Simulation summary

With rMS-RPBEl, we obtain for Sn2NiAuPd (#156) a DOS within ~0.2 eV of EF of 0.404 states/eV per atom.
With PET-OMat-S (machine-learned potential), we obtain for In2Se (#12) a softest optical mode frequency at q = 0 (negative if unstable) of 24.48 cm^-1.